First-principles data

- GeSi<sub>2</sub>C<sub>2</sub>Sn in P3m1: rVV10 volume 16 Å3/atom
- Hg<sub>2</sub>Zn<sub>2</sub>S<sub>3</sub>Se in P3m1: SevenNet-0 (machine-learned potential) lowest ω<sub>opt</sub>(Γ) (< 0 if imaginary) 19.17 1/cm